Task: estimate the r2SCAN+rVV10 result for a 4-atom Ag cluster on β-Si3N4(10-10) with 4.5 NH2 and 4.5 NH per nm² (lowest form found, unreacted with the surface) (remark: this method missed its lab check; may include a change of the surface itself).
Answer: energy to detach one atom as an isolated adatom 1.76 eV

Q: What does PBEsol give for a 5-atom Mn cluster on Ti(0001) (lowest form found, unreacted with the surface) (remark: the same calculation in r2SCAN+rVV10 missed its lab check; includes a change of the slab's own moment; a larger cell may hold a lower, longer shape; rests on an intact structure that is metastable against reacting with the surface; the program warned about an electronic state; the slab's magnetism may be an artefact)?
A: The energy to detach one atom as an isolated adatom is 0.55 eV.

Task: estimate the PBEsol result for a 5-atom magnesium cluster adsorbed on the α-cristobalite SiO2(101) surface bearing 2.4 trimethylsiloxy and 2.4 OH groups per nm² (lowest form found, unreacted with the surface) (remark: the same calculation in r2SCAN+rVV10 missed its lab check; an atom lies within the surface; may include a change of the surface itself; includes the cost of raising sunken adatoms to the surface; includes a change of depth between the clusters; rests on an intact structure that is metastable against reacting with the surface).
Answer: energy to detach one atom as an isolated adatom 0.50 eV

Task: estimate the r2SCAN+rVV10 result for a 6-atom Nb cluster on bare tetragonal W2N(001), of the β-Mo2N type (lowest form found, unreacted with the surface) (remark: this method missed its lab check; a larger cell may hold a lower, longer shape; rests on an intact structure that is metastable against reacting with the surface; the program warned about an electronic state; the slab's magnetism may be an artefact; the surface is metastable, as it has a lower form).
Answer: energy to detach one atom as an isolated adatom 0.87 eV